Simulation summary

With WC, we obtain for AgLi7O4 (P2/m, #10) a harmonic mean of the directional hole effective masses of 2.268 m_e.

With DFT (PBE), we obtain for ZrGeO4 (Cmmm, #65) a harmonic mean of the directional hole effective masses of 1.781 m_e.

With rVV10, we obtain for SnGeSi4N8 (Pm, #6) (remark: doubtful) a harmonic mean of the directional hole effective masses of 1.637 m_e.

Calculations on TaNbO5 (P2/m, #10) ((001) biaxial strain, ε = -1.2%) with r2SCAN meta-GGA (remark: doubtful) yield a harmonic mean of the directional hole effective masses of 4.052 m_e.

Calculations on a sheet of WSSe (+2% biaxial strain in its plane) with r2SCAN meta-GGA yield a harmonic mean of the directional hole effective masses of 1.707 m_e, an energy relative to the unstrained structure of 12.38 meV/atom and a mean in-plane 2D stress (positive = tensile) of 3.197 N/m.

Calculations on Cs2K3AgO2Te (P-4m2, #115) with r2SCAN meta-GGA (remark: doubtful) yield a harmonic mean of the directional hole effective masses of 1.520 m_e.

Calculations on TaVO5 (Pmc21, #26) (with the lattice vectors of TaNbO5) with r2SCAN meta-GGA (remark: doubtful) yield a harmonic mean of the directional hole effective masses of 4.681 m_e.

Calculations on HfZr3O8 (Pmmm, #47) with DFT (PBE) (remark: doubtful) yield a harmonic mean of the directional hole effective masses of 0.712 m_e.

Calculations on alpha-CsSnBr3 (-2% uniaxial strain parallel to [110]) with DFT (PBE) yield a harmonic mean of the directional hole effective masses of 0.070 m_e, an energy relative to the unstrained structure of 0.858 meV/atom and a stress along the uniaxial loading direction (positive for tension) of -0.333 GPa.

With r2SCAN meta-GGA, we obtain for InAlN2 (Cm, #8) (+3.6% uniaxial strain parallel to [010]) a harmonic mean of the directional hole effective masses of 0.510 m_e, an energy relative to the unstrained structure of 11.25 meV/atom and a stress along the uniaxial loading direction (positive for tension) of 7.735 GPa.

Calculations on HfGeTi2O8 (Pmm2, #25) ((001) biaxial strain, ε = -1%) with SCAN yield a harmonic mean of the directional hole effective masses of 2.192 m_e.

Calculations on Cs2O (R-3m, #166) (shear strain of +3% between the [0001] and [1-100] directions) with DFT (PBE) (remark: doubtful) yield a harmonic mean of the directional hole effective masses of 3.535 m_e.

With DFT (PBE), we obtain for In3Al2BP6 (Cm, #8) a harmonic mean of the directional hole effective masses of 0.295 m_e.

Calculations on Sc5InAlN7 (Cm, #8) with revPBE yield a harmonic mean of the directional hole effective masses of 0.572 m_e.

Calculations on WMo3S8 (P-6m2, #187) (-1.5% uniaxial strain parallel to [11-20]) with GFN1-xTB (tight binding) yield a harmonic mean of the directional hole effective masses of 1.022 m_e.

Calculations on rock-salt ZnO (Fm-3m) with PBE+D3(BJ) (remark: doubtful) yield a harmonic mean of the directional hole effective masses of 0.777 m_e. Experiment gives ZnO (wurtzite, P63mc) a hole mass of 0.59 m_e (single value).